Simulation summary

* Ba4As2S (space group I-42d), holes: HSE06+SOC thermoelectric power at 900 K and a carrier density of 1e+18 cm⁻³ 699 μV K⁻¹, thermoelectric power at 900 K and a carrier density of 1e+19 cm⁻³ 501 μV K⁻¹, thermoelectric power at 900 K and a carrier density of 1e+20 cm⁻³ 304 μV K⁻¹, thermoelectric power at 900 K and a carrier density of 1e+21 cm⁻³ 114 μV K⁻¹
* AsS3Tl3 (space group R3m, rhombohedral): r²SCAN+rVV10 highest phonon frequency ω_max 364 1/cm, maximum ω_LO(Γ) 360 1/cm, average phonon frequency 125 1/cm, first-moment Debye temperature 240 K, width of the largest phonon bandgap 91 1/cm, vibrational zero-point energy 23.2 meV atom⁻¹
* BiInSe2 (space group R3m, rhombohedral): r²SCAN+rVV10 volume 29.2 A^3/atom
* Na4MgGe2Se6 (space group C2): DFT-r2SCAN vibrational Helmholtz energy A_vib at 50 K 26 meV atom⁻¹, vibrational Helmholtz energy A_vib at 100 K 21 meV atom⁻¹, vibrational Helmholtz energy A_vib at 200 K -1 meV atom⁻¹, vibrational Helmholtz energy A_vib at 298 K -35 meV atom⁻¹, vibrational Helmholtz energy A_vib at 600 K -182 meV atom⁻¹, vibrational Helmholtz energy A_vib at 1000 K -436 meV atom⁻¹
* Ba2GeS10Sb4 (space group P42/mbc, tetragonal), at a temperature of 300 K: r²SCAN+rVV10 lattice contribution to the thermal conductivity along a within one grain of size 100 nm 0.48 W/(m·K), lattice thermal conductivity κ_L of an individual 100 nm crystallite along the b axis 0.48 W/(m·K), phonon thermal conductivity in the c direction inside one 100 nm grain 0.62 W/(m·K)
* CaF7Nb (space group P21/m, monoclinic): DFT-r2SCAN (remark: without LO-TO splitting) highest phonon wavenumber at q = 0 (without LO–TO splitting) 652 1/cm
* OsSbTe (space group P21/c), at 300 K: DFT-r2SCAN frequency below which phonons contribute 50% of κ_L 71 1/cm, frequency below which phonons contribute 90% of κ_L 135 1/cm
* CdF6Pd (space group R-3, rhombohedral), p-type transport: r²SCAN+SOC (remark: The holes are so heavy that they may hop rather than move in bands, which the calculation assumes) thermoelectric power at 600 K and a carrier density of 1e+18 cm⁻³ 829 μV K⁻¹, thermoelectric power at 600 K and a carrier density of 1e+19 cm⁻³ 631 μV K⁻¹, thermoelectric power at 600 K and a carrier density of 1e+20 cm⁻³ 432 μV K⁻¹, thermoelectric power at 600 K and a carrier density of 1e+21 cm⁻³ 233 μV K⁻¹